According to harmonic transition-state theory on optB88-vdW//rev-vdW-DF2, the reaction CH3CH2OH* → CH3CHOH* + H* on Rh(111) precovered with 9.9 CO per nm² (1.01 nm² cell) (remark: the same calculation in rev-vdW-DF2 missed its lab check on clean surfaces' barriers; includes a transfer of charge that depends on the cell, and is probably overstated; the barrier may be too high, as the path starts above the reactants' lowest state; the barrier may be too low, as DFT didn't follow the whole path) has a log10 kb (s⁻¹ per site, unit coverages) at 300 °C of 6.8.
According to DFT-r2SCAN, H_i near the a-ZrO₂/a-SiO₂ interface (0.8 Å from interface 1 in a-SiO₂, bonded to 1 O for q = +1 and to 1 Zr for q = -1) (remark: one site in one model; a metastable level in HSE06; includes a wider rearrangement of the stack; the H stays a proton, with its electrons on the stack's own atoms; not converged with the cell's size; the same calculation in HSE06 missed its lab check) has an Et − Ev (0/-1), a-ZrO₂ of 1.94 eV.